Crystal & Symmetry & Theory & Formation energy per atom [eV/atom] \\
\hline
Ca2Sb3AsP2 & P1 & PET-OMat-S (machine-learned potential) & -0.39 \\
Sc$_6$Fe$_3$Zn$_3$BC$_2$ & C2/m & DFT-PBEsol & -0.39 \\